Calculated properties

Compound & Space group & System & Theory & Remark & Result \\
\hline
the gas-phase dissociative ionization e⁻ + GaMe2(vinyl) → GaMe2 + C2H3⁺ + 2 e⁻ & - & - & CCSD(T)//ωB97X-D3(BJ) & not checked against measurements & E$_{th}$ (thermochemical, 0 K) 12.30 eV \\
reaction Ru(Me-amd)2(CO)2(g) + 5 CH3CH2OH(g) → Ru(s) + 5 CH3CHO(g) + 2 CH2CO(g) + 2 N2(g) + 6 CH4(g) & - & Me-amd: N,N'-dimethylacetamidinate & CCSD(T) with measured sublimation enthalpies & - & reaction enthalpy at 298 K 0.82 eV \\
diamond cubic Si & Fd-3m & interstitial Nb, charge 0, spin 1/2, about C3v symmetry, nucleus: Si with 4 Si at 2.35 to 2.36 Å, 6.09 Å from the atom with the most spin, mean of 6 alike & r2SCAN on HSE06 geometries & sensitive to the k-mesh & integrated spin magnetization in the atom's Voronoi volume 0.005 electrons \\
epitaxial Ag strained to the in-plane lattice of Re(0001) & - & - & RPBE & the same calculation in r2SCAN+rVV10 missed its lab check on wetting & energy cost per film atom of growing monolayer 1 from strain-free bulk metal (negative when wetting is favoured) -0.21 eV; energy cost per atom of growing monolayer 2 from strain-free bulk metal 0.05 eV; energy cost per atom of growing monolayer 3 from strain-free bulk metal 0.06 eV; change in surface energy on adding the first monolayer, relative to the bulk metal -0.49 J m⁻²; adsorption energy per atom of the first monolayer, free-atom reference (positive = exothermic) 2.22 eV; E$_{buried}$ − E$_{overlayer}$ per film atom, for the first monolayer under the top substrate layer 1.67 eV \\
reaction Ni(cyclo[CCHCHCHCH])(NO)* → Ni(NO)* + cyclo[CCHCHCHCH]* on Ni-terminated δ-Ni2Si(100) (axes b < a < c) & - & - & r2SCAN+rVV10//rev-vdW-DF2 & the same calculation in rev-vdW-DF2 missed its lab check & forward activation barrier from the adsorbed reactant 0.57 eV \\
O-covered Mo(110) (0.9 O atoms per nm² on the terrace) & - & etch step *MoO2 + *O → MoO3(g) (the Mo is an adatom, and takes O from the terrace), 1.12 nm² cell & RPBE//r2SCAN+rVV10 & not checked against measurements; its electronic state is in doubt & activation energy barrier 1.02 eV; reverse activation barrier relative to an intermediate 0.52 eV; effective activation energy E$_a$,eff (largest uphill climb from any state to a later one, desorption included) 5.08 eV \\
gaseous AlH(OSiH3)⁻ & - & anion of: hydrido(siloxo)aluminium & ωB97M-V//ωB97X-D3(BJ) & - & ground-state spin multiplicity (2S + 1) 1 \\
self-trapped-hole peroxide state (q = +2) in amorphous InGaZnO$_4$ quenched at 3 K/ps & - & on atoms within a few Å of an O site at the top of the valence band, originally bonded to Ga at 1.80 Å, Zn at 1.91 Å, Zn at 1.98 Å & DD-PBE0 & a learned potential made the glass; not checked against measurements, and a related check on crystals missed; one site in one model & (2+/0) level's depth below the conduction band minimum 2.28 eV; (2+/0) level relative to the valence band maximum 1.30 eV \\